Calculated properties

Compound & Space group & Method & Highest phonon energy [meV] \\
\hline
SrRuB & P4/nmm, no. 129 & r2SCAN meta-GGA & 86 \\